{"formula": "hydroxylated monoclinic HfO2(-111), with 2.3 terminal OH and 2.3 bridging OH per nm²", "case": "surface O atom (bonded to O and 3 Hf; 1.3 Å below the adsorbate-free surface's top heavy atom) beside reacted XeF2 (split into Xe (on Hf) and 2 × F (on Hf)), coverage 0.76 per nm²", "xc": "PBEsol ΔSCF on r²SCAN+rVV10 geometries", "remark": "its lab check passed, but had no case like this; other products may be lower; less sure, as electrons probably drifted into a level that the hole pulls down", "binding energy Eb of the oxygen 1s level with respect to the vacuum level of the surface without adsorbates (calibrated to one measured line) [eV]": 538.12, "O 1s core-level shift with respect to the substrate line [eV]": 2.77}
{"formula": "dehydrated a-SiO2 surface carrying free OH groups (1.4 per nm²) alongside strained, exposed Si atoms", "case": "surface O atom (bonded to H and Si; donating an H bond to O; 0.8 Å below the adsorbate-free surface's top heavy atom) beside reacted BuPO3H2 (split into C4H10O3P (on Si) and H (on O)), coverage 0.69 per nm²", "xc": "r²SCAN ΔSCF on r²SCAN+rVV10 geometries", "remark": "its lab check passed, but had no case like this; one small patch, and a learned potential made the glass; the surface is metastable, as it has a lower form; other products may be lower", "binding energy Eb of the oxygen 1s level with respect to the vacuum level of the surface without adsorbates (calibrated to one measured line) [eV]": 537.64, "O 1s core-level shift with respect to the substrate line [eV]": -0.53, "initial-state contribution to the O 1s core-level shift relative to the substrate peak [eV]": -0.85, "final-state contribution to the O 1s core-level shift relative to the substrate peak [eV]": 0.32}
{"formula": "amorphous Al2O3 with 7.2 OH per nm²", "case": "surface O atom (bonded to 3 Al, and to In of the adsorbate; 1.7 Å below the adsorbate-free surface's top heavy atom) beside reacted InMe3 (split into C2H6In (on O) and CH3 (on Al)), coverage 0.90 per nm²", "xc": "PBEsol ΔSCF on r²SCAN+rVV10 geometries", "remark": "its lab check passed, but had no case like this; one small patch, and a learned potential made the glass; the surface is metastable, as it has a lower form; other products may be lower", "binding energy Eb of the oxygen 1s level with respect to the vacuum level of the surface without adsorbates (calibrated to one measured line) [eV]": 536.08, "O 1s core-level shift with respect to the substrate line [eV]": 0.03}